## BN (F-43m), N on the B site, net spin moment: 0 μB for charge +2, 1 μB for charge +1
DD-r²SCAN results
remark: such values missed their lab check
ΔE_rel at q = +2, initial geometry q = +1: 1.50 eV
mean number of phonons emitted (Huang–Rhys factor) on relaxing in charge state +2 from the charge +1 geometry: 17
effective phonon energy at charge +2, +2/+1 configuration coordinate: 86 meV
ΔE_rel at q = +1, initial geometry q = +2: 3.06 eV
mean number of phonons emitted (Huang–Rhys factor) on relaxing in charge state +1 from the charge +2 geometry: 35
effective phonon energy at charge +1, +2/+1 configuration coordinate: 86 meV

## wurtzite ZnO (P6₃mc), Bi replacing Zn, net spin moment: 1 μB for charge +2, 0 μB for charge +1
HISS results
remark: such values missed their lab check
ΔE_rel at q = +2, initial geometry q = +1: 0.78 eV
mean number of phonons emitted (Huang–Rhys factor) on relaxing in charge state +2 from the charge +1 geometry: 16
effective phonon energy at charge +2, +2/+1 configuration coordinate: 44 meV
ΔE_rel at q = +1, initial geometry q = +2: 0.85 eV
mean number of phonons emitted (Huang–Rhys factor) on relaxing in charge state +1 from the charge +2 geometry: 17
effective phonon energy at charge +1, +2/+1 configuration coordinate: 44 meV

## wurtzite GaN (P6₃mc), complex formed by Al replacing Ga and a vacancy on the Ga sublattice, net spin moment: 3 μB for charge 0, 2 μB for charge -1
DD-r²SCAN results
remark: the spin is unsure; such values missed their lab check
ΔE_rel at q = 0, initial geometry q = -1: 0.55 eV
mean number of phonons emitted (Huang–Rhys factor) on relaxing in charge state 0 from the charge -1 geometry: 13
effective phonon energy at charge 0, 0/-1 configuration coordinate: 35 meV
ΔE_rel at q = -1, initial geometry q = 0: 0.55 eV
mean number of phonons emitted (Huang–Rhys factor) on relaxing in charge state -1 from the charge 0 geometry: 13
effective phonon energy at charge -1, 0/-1 configuration coordinate: 37 meV

## α-Al₂O₃, complex formed by Ge replacing Al and a vacancy on the O sublattice, net magnetization 0 μB (q = +3), 1 μB (q = +2), metastable geometry for q = +3
HSE06 results
remark: one charge is never the lowest (negative U); the pair isn't bound at some charges; such values missed their lab check
ΔE_rel at q = +3, initial geometry q = +2: 1.68 eV
mean number of phonons emitted (Huang–Rhys factor) on relaxing in charge state +3 from the charge +2 geometry: 38
effective phonon energy at charge +3, +3/+2 configuration coordinate: 38 meV
ΔE_rel at q = +2, initial geometry q = +3: 1.75 eV
mean number of phonons emitted (Huang–Rhys factor) on relaxing in charge state +2 from the charge +3 geometry: 39
effective phonon energy at charge +2, +3/+2 configuration coordinate: 38 meV